{"formula": "MgSiO3", "sg": "P21", "xc": "r²SCAN", "net magnetic moment [μB/atom]": 0.00}
{"formula": "hexagonal Ca2Sn (dicalcium stannide)", "sg": "P-62m", "xc": "r²SCAN", "bulk modulus [GPa]": 36}